First-principles data

formula, symmetry, case, method, remark, result
Ge6STe5, P1, "neutral Li interstitial, 24-atom cell", DFT (PBEsol), -, largest atomic shift in the host crystal 0.643 angstrom
CdGeN2, Pna21, "(010) surface, 13.7 Å film", hybrid DFT (HSE06), -, conduction band minimum below the vacuum level 4.2 eV
Al6VNb, "P4/mmm, no. 123", "neutral point defect v_Al (next to 8 Al, 2 Nb and 2 V), 32-atom simulation cell", SCAN+rVV10, -, DOS near EF (about ±0.4 eV) 0.426 states/eV per atom
RhNb4, "R-3m, no. 166", "(11-20)-oriented surface, 9.1 Å slab", hybrid DFT (HSE06), -, calculated E_gap 0.0 eV
VMoS3Se, "Pmm2, no. 25", -, DFT-LDA, -, DOS near EF (about ±0.4 eV) 0.559 states/eV per atom
Co2Rh3Ru, "P3m1, no. 156", "(11-20)-oriented surface, 5.3 Å slab", DFT (PBEsol), -, surface energy σ 3.0 J/m^2
ordered Ga0.375Al0.625As0.875Sb0.125, "Cm, no. 8", "neutral point defect V_As (site 6 of 7), 32-atom simulation cell", hybrid DFT (HSE06), -, calculated E_gap (HOMO-LUMO) 0.000 eV
Ir3Nb, "Pm-3m, no. 221", "point defect Sc_Nb, 1/8 substitution", WC, -, DOS near EF (about ±0.4 eV) 0.508 states/eV per atom
CuNi2Co2, "P-3m1, no. 164", -, DFT (PBEsol), -, DOS near EF (about ±0.2 eV) 0.891 states/eV per atom; spin polarization ratio near the Fermi energy -60.36 %; VRH shear modulus G 100.9 GPa; E_Hill 262.7 GPa; elastic constant C11 384.9 GPa; elastic constant C12 158.5 GPa
Ta3B2, "P4/mbm, no. 127", "point defect Cl_B, 1/12 substitution", vdW-DF3-opt1, -, DOS near EF (about ±0.4 eV) 0.268 states/eV per atom
TaW2S6, Cm, "P substituting for S (site 1 of 6), 1 in 30", rVV10, -, substitution energy E_sub 1.8 eV
CuRbCl3, "I4/mcm, no. 140", "(1 0 0)-oriented surface, 3.5 Å slab", DFT (r2SCAN), -, mean nearest-neighbour distance 2.423 angstrom; distance between the top and bottom atomic planes of the slab 2.525 angstrom; shortest interatomic contact 2.174 angstrom
Rh3V, "P6_3/mmc, no. 194", "(0001)-oriented surface, 12.8 Å slab", DFT (r2SCAN), -, WF 5.1 eV
In4GaAl3P8, Cm, "neutral P-on-In antisite (site 2 of 3), 32-atom cell", DFT (r2SCAN), -, calculated largest energy gap near the Fermi level 0.666 eV; calculated E_gap (HOMO-LUMO) 0.351 eV
CuRh5Fe4, "P4/mmm, no. 123", -, r2SCAN+rVV10, -, DOS near EF (about ±0.2 eV) 0.388 states/eV per atom; spin polarization ratio near the Fermi energy -50.53 %; maximum local spin moment 3.486 Bohr magnetons
AgMgCl3, "P-31m, no. 162", "(10-10)-oriented surface, 5.7 Å slab", DFT (r2SCAN), -, conduction band minimum below the vacuum level 3.7 eV
ordered FePd6Zn0.5Hg0.5, "I4/mmm, no. 139", -, PET-OMat-S (machine-learned potential), -, B0 146 GPa
Ta5V2C7, R-3m, "N substituting for C (site 3 of 4), 14.3% N", DFT (r2SCAN), -, cell parameter a 3.102 angstrom; c-axis lattice parameter 52.89 angstrom; average distance from the dopant site to its 6 nearest neighbors 2.196 angstrom; ΔV/V (per-atom volumes) -0.391 %
ordered MoSe1.5Te0.5, "C2/m, no. 12", "atomically thin sheet, 2-layer slab", PET-OMat-S+D3(BJ) (machine-learned potential), -, cleavage energy 0.6 J/m^2
Al2Zn3Mg2, "C2/m, no. 12", -, WC, -, DOS near EF (about ±0.2 eV) 0.309 states/eV per atom
Co9NbTa2, "R-3m, no. 166", "(0001)-oriented surface, 18.5 Å slab", DFT (PBEsol), -, surface energy σ 3.0 J/m^2
CdZn2STe2, I-4m2, -, rMS-RPBEl, -, harmonic mean of the directional hole effective masses 0.223 m₀
LiNbO3-type TaLiO3, -, "point defect Sc_Li, 1/8 substitution", optB88-vdW, -, net magnetic moment of the simulation cell (spin only) 0.001 Bohr magnetons; maximum local spin moment 0.000 Bohr magnetons
GaCdZnNO2, "P2_1, no. 4", -, DFT (r2SCAN), -, CBM effective mass 0.14 m₀
Al2InTi3, "P4/mmm, no. 123", -, PET-OMat-S (machine-learned potential), -, formation energy -0.3 eV atom⁻¹
ZrPtIn5, P4/mmm, "Cu substituting for Pt, 1 in 4", r2SCAN+rVV10, -, DOS near EF (about ±0.4 eV) 0.437 states/eV per atom
Ga2Ag3, -, "film with its surfaces parallel to the (0001) planes, about 11 Å thick, with aluminum in place of the outermost gallium", hybrid DFT (HSE06), "doubtful: the cells may differ in a second way, such as a distortion that only some of them made, so their differences needn't come from the stated change", DOS near EF (about ±0.2 eV) 0.238 states/eV per atom
W2TaTi, "F-43m, no. 216", -, HSE12s+SOC, -, calculated E_gap 0.0 eV
Y8Sb3Te4, "C2/m, no. 12", "point defect Se_Te (site 3 of 3), 1/8 substitution", SCAN+rVV10, doubtful: it includes the strain energy of another functional's geometry, substitution energy E_sub -1.0 eV
ordered W0.2Mo0.8Se2, "Cm, no. 8", -, optPBE-vdW, doubtful: it includes the strain energy of another functional's geometry, formation energy -0.6 eV atom⁻¹
SrGeF6, R-3, -, hybrid DFT (HSE06), -, calculated largest energy gap near the Fermi level 8.708 eV; calculated E_gap (HOMO-LUMO) 8.708 eV
Nb7BaO9, "P4/mmm, no. 123", "point defect Cd_Nb (site 3 of 3), 7.14% Cd doping", DFT (r2SCAN), -, DOS near EF (about ±0.4 eV) 0.276 states/eV per atom